TiAl3-type VPd₃, tungsten-on-vanadium substitution, 1 in 8 | r2SCAN | density of states within about 0.4 eV of the Fermi energy: 0.818 states/eV per atom | spin polarisation near the Fermi level: 37.02 % | maximum atom-resolved spin moment: 1.617 μ_B
Mg₃Cd₂HgS₆ (Cm), neutral sulfur-site vacancy (site 3 of 6), 36-atom cell, from the pure elements | HSE06 (remark: doubtful: it includes the strain energy of another functional's geometry) | formation energy: 3.9 eV
LuTaO₄ (lutetium tantalate) (C2/m) | PBEsol (remark: doubtful) | hole conductivity effective mass (directional harmonic mean): 5.651 m₀
Pd4Cu3As (I4/mmm), neutral Pd-on-As antisite, 32-atom cell | r2SCAN | average nearest-neighbor outward relaxation at the defect site: 0.037 Å | displacement d_max of the most displaced host atom: 0.189 Å
CaMgAsO4F (C2/c), Sn substituting for As, 1 in 4 | PBEsol | calculated largest energy gap near the Fermi level: 3.129 eV | calculated highest occupied to lowest unoccupied eigenvalue gap: 0.544 eV
CaMg₂Hf₉N₃ (P3̄m1) | HSE06 (remark: doubtful: it includes the strain energy of another functional's geometry) | ΔE_f: -0.5 eV atom⁻¹
In₅GaP₃As₃ (Pm), magnesium-on-indium substitution (site 2 of 5), 1 in 10 | HSE06 | calculated highest occupied to lowest unoccupied eigenvalue gap: 0.000 eV
NaBaHgBi (F-43m) | HSE06 (remark: doubtful) | hole conductivity effective mass (directional harmonic mean): 0.218 m₀
BiSb₂GaTe₆ (Cm) | LDA (remark: doubtful: the average over energy may be far from the value at the Fermi level itself, and can even change the other way) | density of states within about 0.4 eV of the Fermi energy: 0.350 states/eV per atom
AuAlS₂ (Ibam) | revTPSS | electron effective mass: 0.49 m₀
(101̄0)-oriented MgLaIr₂Ge₂ surface (P3̄m1), 3.7 Å film | PBEsol | work function Φ: 4.6 eV
Ca₄Po₃Te (Pm3̄m) | r2SCAN | volume: 34 A^3/atom